First-principles data

RPBE//rev-vdW-DF2 predicts that H transfer to the surface (Si₃H₈* → SiH₃SiH₂SiH₂* + H*) on the Si-terminated Mo₃Si(110) slab with a preadsorbed F layer of 14.8 atoms nm⁻² (slab area 1.35 × 10⁻¹⁴ cm² per cell) (remark: the surface itself rearranges; the layer rearranges into a lower form than its reference; the layer has a lower arrangement that the search missed; counts from the reactant's rearranged layer; the top may be too high, as its layer is in a higher form than the reactant's; may include a further rebuilding of the surface) has an activation energy of the reverse reaction from the separately adsorbed products of 0.89 eV. rev-vdW-DF2 predicts that the surface reaction H₂* + Cl* ⟶ HCl* + H* over mixed Al–Rh-terminated RhAl(110) with 6.9 nm⁻² of preadsorbed Cl (slab area 1.01 × 10⁻¹⁴ cm² per cell) (remark: this method missed its lab check on clean surfaces' barriers; an adsorbed state may be short-lived) has an activation energy of the reverse reaction from the separately adsorbed products of 0.45 eV. RPBE//rev-vdW-DF2 gives the reaction Al(CH3)3* → Al(CH3)2* + CH3* on Al-terminated θ-CuAl2(001) precovered with 2.2 Me-amd per nm² (1.83 nm² cell, Me-amd: N,N'-dimethylacetamidinate) (remark: the layer has a lower arrangement that the search missed) an activation energy of the reverse reaction from the separately adsorbed products of 0.76 eV and a transition-state energy relative to the gas-phase reactant of 0.92 eV. RPBE//rev-vdW-DF2 predicts that N₂O* dissociation to NO* + N* on CH₂CHCH₂/Ir(111) with 2.9 CH₂CHCH₂ species/nm² (slab area 1.03 × 10⁻¹⁴ cm² per cell) (remark: the barrier may be far too high, as the path may not begin at the reactant's lowest pose) has an activation energy of the reverse reaction from the separately adsorbed products of 1.92 eV, a transition-state energy relative to the gas-phase reactant of 1.14 eV and a TS energy shift, covered minus clean surface, gas-referenced of 0.55 eV. rev-vdW-DF2 predicts that AlH(CH₃)₂* → Al(CH₃)₂* + H* on the Al-terminated Al₃Ti(110) surface with 3.6 N(CH₃)₂/nm² preadsorbed (slab area 1.4 × 10⁻¹⁴ cm² per cell) (remark: this method missed its lab check on clean surfaces' barriers; the layer rearranges into a higher form than its reference, and a lower one may exist; an adsorbed state may be short-lived; only an estimate, as no saddle converged) has an activation energy of the reverse reaction from the separately adsorbed products of 0.13 eV. RPBE//rev-vdW-DF2 gives the reaction WOCl4* + Si* → WOCl3* + SiCl* on Si-terminated tetragonal WSi2(112) precovered with 12.1 O per nm² (slab area 1.24 × 10⁻¹⁴ cm² per cell) (remark: the surface itself rearranges; the layer rearranges into a higher form than its reference, and a lower one may exist; an adsorbed state may be short-lived; the barrier may be far too high, as the path may not begin at the reactant's lowest pose; may include a further rebuilding of the surface; a lower path may have been missed) an activation energy of the reverse reaction from the separately adsorbed products of 3.99 eV. rev-vdW-DF2 predicts that Al(CH₃)₃* → Al(CH₃)₂* + CH₃* over Al₃Sc(111) terminated by Al and Sc, Cl precoverage 8.6 nm⁻² (slab area 1.16 × 10⁻¹⁴ cm² per cell) (remark: this method missed its lab check on clean surfaces' barriers; the layer rearranges into a higher form than its reference, and a lower one may exist) has an activation energy of the reverse reaction from the separately adsorbed products of 1.58 eV. optB88-vdW//rev-vdW-DF2 predicts that the reaction Si3H8* → SiH3SiH2* + SiH3* on Ru/Si-terminated CsCl-type RuSi(110) precovered with 2.1 tmm per nm² (0.97 nm² cell, tmm: trimethylenemethane) (remark: the same calculation in rev-vdW-DF2 missed its lab check on clean surfaces' barriers; a bond is so stretched that an adsorbate may be little more than its pieces; the barrier may be far too high, as the path may not begin at the reactant's lowest pose; the layer rearranges into a higher form than its reference, and a lower one may exist) has an activation energy of the reverse reaction from the separately adsorbed products of 2.32 eV. RPBE//rev-vdW-DF2 gives Si₃H₈* → SiH₃SiH₂SiH₂* + H* on Ni/Si-terminated NiSi(111) with 8.6 preadsorbed CO per nm² (slab area 1.16 × 10⁻¹⁴ cm² per cell) (remark: the surface itself rearranges; the layer rearranges into a higher form than its reference, and a lower one may exist; the saddle is mainly another motion than the bond's breaking) an activation energy of the reverse reaction from the separately adsorbed products of 1.94 eV and a transition-state energy relative to the gas-phase reactant of 1.86 eV. RPBE//rev-vdW-DF2 predicts that CHNH* → CH* + NH* on the (110) face of NiAl, Al/Ni-terminated, with 5.3 Al(CH₃) nm⁻² preadsorbed (slab area 0.94 × 10⁻¹⁴ cm² per cell) (remark: an adsorbed state may be short-lived) has an activation energy of the reverse reaction from the separately adsorbed products of 1.32 eV. rev-vdW-DF2 predicts that the reaction RhF5* → RhF4* + F* on Si-terminated MnP-type RhSi(011) (axes b < a < c) precovered with 7.6 F per nm² (1.58 nm² cell) (remark: this method missed its lab check on clean surfaces' barriers; the surface itself rearranges; an adsorbed state may be short-lived; the layer rearranges into a higher form than its reference, and a lower one may exist; the search may have missed a lower arrangement of the layer) has an activation energy of the reverse reaction from the separately adsorbed products of 3.42 eV. r2SCAN+rVV10//rev-vdW-DF2 predicts that the surface reaction SiH₂Cl₂(a) → SiH₂Cl(a) + Cl(a) on the Si termination of NbSi₂(101̄2) in the presence of 13.7 preadsorbed Si atoms per nm² (slab area 1.53 × 10⁻¹⁴ cm² per cell) (remark: the same calculation in rev-vdW-DF2 missed its lab check on clean surfaces' barriers; the surface itself rearranges; the layer has a lower arrangement that the search missed) has an activation energy of the reverse reaction from the separately adsorbed products of 1.77 eV. optB88-vdW//rev-vdW-DF2 gives Si₂H₆* → 2 SiH₃* on Cl-precovered Mo(321) (7.2 Cl/nm²) (slab area 1.11 × 10⁻¹⁴ cm² per cell) (remark: the same calculation in rev-vdW-DF2 missed its lab check on clean surfaces' barriers; the layer rearranges into a higher form than its reference, and a lower one may exist; only an estimate, as no saddle converged) an activation energy of the reverse reaction from the separately adsorbed products of 2.89 eV and a transition-state energy relative to the gas-phase reactant of -0.35 eV. optB88-vdW//rev-vdW-DF2 predicts that the reaction H2* → 2 H* on Al-terminated RuAl(100) precovered with 7.4 CH3 per nm² (1.07 nm² cell) (remark: the same calculation in rev-vdW-DF2 missed its lab check on clean surfaces' barriers) has an activation energy of the reverse reaction from the separately adsorbed products of 1.63 eV, a transition-state energy relative to the gas-phase reactant of 0.98 eV and a TS energy shift, covered minus clean surface, gas-referenced of 0.13 eV. r2SCAN+rVV10//rev-vdW-DF2 gives the dissociation of adsorbed HCOOH into COOH* and H* on Ru(101̄5) bearing 1.2 2,3-dimethyl-1,3-butadiene per nm² (1.69 nm² cell, dmbd: 2,3-dimethylbutadiene) (remark: the same calculation in rev-vdW-DF2 missed its lab check on clean surfaces' barriers) an activation energy of the reverse reaction from the separately adsorbed products of 1.22 eV. optB88-vdW//rev-vdW-DF2 predicts that the reaction SiH4* + F* → SiH3* + HF* on Si-terminated IrSi(011) (axes b < a < c) precovered with 5.1 F per nm² (1.57 nm² cell) (remark: the same calculation in rev-vdW-DF2 missed its lab check on clean surfaces' barriers; the barrier may be too high, as the path starts above the reactants' lowest state; DFT didn't follow the whole path) has an activation energy of the reverse reaction from the separately adsorbed products of 2.16 eV. rev-vdW-DF2 predicts that the SiH₄* → SiH₃* + H* step on PtSi(011) with Si termination, axes b < a < c, and 17.7 Pt per nm² preadsorbed (slab area 1.58 × 10⁻¹⁴ cm² per cell) (remark: this method missed its lab check on clean surfaces' barriers; a bond is so stretched that an adsorbate may be little more than its pieces; the saddle has no imaginary mode on a rigid slab) has an activation energy of the reverse reaction from the separately adsorbed products of 1.94 eV. rev-vdW-DF2 gives the reaction Co(CO)3* → Co(CO)2* + CO* on Si-terminated CoSi2(111) precovered with 2.7 Co per nm² (1.12 nm² cell) (remark: this method missed its lab check on clean surfaces' barriers; the program warned about an electronic state) an activation energy of the reverse reaction from the separately adsorbed products of 0.29 eV. rev-vdW-DF2 predicts that RhCl(CO)* dissociation to RhCl* + CO* on CO-precovered Rh(211) (5.6 CO nm⁻²) (slab area 1.07 × 10⁻¹⁴ cm² per cell) (remark: this method missed its lab check on clean surfaces' barriers; the saddle has no imaginary mode on a rigid slab; the saddle is mainly another motion than the bond's breaking) has an activation energy of the reverse reaction from the separately adsorbed products of 0.15 eV and a TS energy shift, covered minus clean surface, gas-referenced of 0.41 eV. RPBE//rev-vdW-DF2 predicts that Cl transfer to the surface (SiH₂Cl₂* → SiH₂Cl* + Cl*) on the Si-terminated TaSi₂(101̄2) slab with a preadsorbed I layer of 6.5 atoms nm⁻² (slab area 1.53 × 10⁻¹⁴ cm² per cell) (remark: the surface itself rearranges; an adsorbed state may be short-lived; the layer rearranges into a higher form than its reference, and a lower one may exist; the search may have missed a lower arrangement of the layer) has an activation energy of the reverse reaction from the separately adsorbed products of 0.43 eV. rev-vdW-DF2 gives cleavage of SiH₂I₂* into SiHI₂* and H* on CoSi(100) with Co/Si termination and 1.9 preadsorbed Cp per nm² (slab area 1.56 × 10⁻¹⁴ cm² per cell) (remark: this method missed its lab check on clean surfaces' barriers) an activation energy of the reverse reaction from the separately adsorbed products of 0.44 eV and a transition-state energy relative to the gas-phase reactant of -2.09 eV. RPBE//rev-vdW-DF2 gives the surface reaction SiH₄_ad → SiH₃_ad + H_ad on Si-terminated MoSi₂(112) (tetragonal phase) in the presence of 6.5 coadsorbed Br per nm² (slab area 1.24 × 10⁻¹⁴ cm² per cell) (remark: the surface itself rearranges; the layer rearranges into a higher form than its reference, and a lower one may exist; the layer has a lower arrangement that the search missed) an activation energy of the reverse reaction from the separately adsorbed products of 0.61 eV. RPBE//rev-vdW-DF2 predicts that the reaction CH2C(O)CHCCH* → CH2CCHCCH* + O* on Al/Ir-terminated IrAl(110) precovered with 11.7 Al per nm² (1.02 nm² cell) (remark: the surface itself rearranges; an adsorbed state may be short-lived) has an activation energy of the reverse reaction from the separately adsorbed products of 1.89 eV. optB88-vdW//rev-vdW-DF2 gives the C54-TiSi₂(111) surface step SiH₂I₂(a) → SiHI₂(a) + H(a) (Si-terminated, 3.7 N(CH₃)₂/nm² preadsorbed) (slab area 1.36 × 10⁻¹⁴ cm² per cell) (remark: the same calculation in rev-vdW-DF2 missed its lab check on clean surfaces' barriers; the layer rearranges into a higher form than its reference, and a lower one may exist) an activation energy of the reverse reaction from the separately adsorbed products of 1.41 eV.